Simulation summary

compound; case; method; remark; log10 of the rate constant in s⁻¹ from the adsorbed state at 800 °C; log10 of the rate constant in s⁻¹ from the adsorbed state at 1000 °C
Si(001)-(2×1)-H surface with SB steps (rebonded); "reaction SiCl4(g) + H* → SiCl3* + HCl(g) (exchange with a surface group; the two bonds swap partners) at a surface Si atom that is rebonded to a step, surface cell area 4.73 nm²"; transition-state theory on r2SCAN+rVV10; "not checked against measurements; a lower path may exist"; 4.1; 5.5